DFT results

When Si/Ru(10-10) (Si at its most stable site, 1.4 atoms/nm²) is calculated with rev-vdW-DF2, the largest displacement of a host atom is 0.05 Å and the strain energy of the host lattice is 0.07 eV.
When the transition state for diffusion of H into the stepped Mo(321) surface (θ_H = 1.8 atoms/nm², between the lowest surface minimum and the lowest subsurface minimum at depth ≤ 2.15 Å) is calculated with rev-vdW-DF2, the largest displacement of a host atom is 0.22 Å and the strain energy of the host lattice is 0.33 eV.
We ran rev-vdW-DF2 on atomic O on the Ir(111) surface (1.7 O atoms/nm², most stable site) and found that its largest displacement of a host atom is 0.09 Å and its strain energy of the host lattice is 0.20 eV.
When interstitial O in the subsurface of Al/Co-terminated CoAl(110) (energetically most favourable site up to 2.15 Å into the slab, at 1.5 O atoms per square nanometre) is calculated with rev-vdW-DF2, the largest displacement of a host atom is 0.62 Å and the strain energy of the host lattice is 1.05 eV.
When interstitial fluorine just below the aluminum-terminated (001) surface of θ-phase CuAl2 (adsorbate density 5.5 F nm⁻² (4/cell), lowest-energy position of the weakest-bound atom for depths from 2.15 to 5 Å, remaining adsorbates on the surface) is calculated with rev-vdW-DF2, the largest displacement of a host atom (in the cell, from all its F atoms together) is 0.78 Å and the strain energy of the host lattice (in the cell, from all its F atoms together) is 1.40 eV.
We ran rev-vdW-DF2 on interstitial H in the subsurface of Ni/Si-terminated NiSi(111) (axes b < a < c, 1.3 H atoms/nm², most stable site up to 2.15 Å deep) and found that its largest displacement of a host atom is 0.28 Å and its strain energy of the host lattice is 0.20 eV.
We ran rev-vdW-DF2 on the transition state for diffusion of H into the Si-terminated tetragonal WSi2(112) surface (H overlayer of areal density 9.7 nm⁻² (8 atoms per cell), most weakly held atom between its optimal sites on the surface and no more than 2.15 Å beneath it, remainder left adsorbed) and found that its largest displacement of a host atom (in the cell, from all its H atoms together) is 0.44 Å and its strain energy of the host lattice (in the cell, from all its H atoms together) is 0.91 eV.
We ran rev-vdW-DF2 on the transition state for diffusion of F into the Si-terminated C54-TiSi2(111) surface (axes a < b < c, the most weakly bound atom of an adsorbed layer of 4.4 F atoms/nm² (3 per cell), with the others left on the surface, between its most stable site on the surface and that up to 2.15 Å deep) (remark: the clean surface is partly reconstructed; the saddle leads to a state with another adatom moved) and found that its largest displacement of a host atom (in the cell, from all its F atoms together) is 0.90 Å and its strain energy of the host lattice (in the cell, from all its F atoms together) is 2.05 eV.
We ran rev-vdW-DF2 on the saddle-point configuration for an inward C hop at the (Al,Ni)-terminated NiAl(110) surface (1.4 × 10¹⁴ C atoms/cm², between the preferred subsurface site in the top 2.15 Å and the preferred site 2.15–4.3 Å deep) (remark: a whole plane shifted sideways, so it may depend on the slab's size) and found that its largest displacement of a host atom is 0.49 Å and its strain energy of the host lattice is 1.40 eV.
We ran rev-vdW-DF2 on F/Rh(111) (6 F* per cell, areal density 10.6 nm⁻², weakest-binding F at its minimum-energy site, other F* staying adsorbed) and found that its largest displacement of a host atom (in the cell, from all its F atoms together) is 0.05 Å and its strain energy of the host lattice (in the cell, from all its F atoms together) is 0.13 eV.
When subsurface F_i in W(110) (1.8 F nm⁻², minimum-energy site for 2.15 Å ≤ depth ≤ 4.3 Å) is calculated with rev-vdW-DF2, the largest displacement of a host atom is 0.43 Å and the strain energy of the host lattice is 2.53 eV.
When O/Ta(110) (O at its most stable site, 1.6 atoms/nm²) is calculated with rev-vdW-DF2, the largest displacement of a host atom is 0.21 Å and the strain energy of the host lattice is 0.21 eV.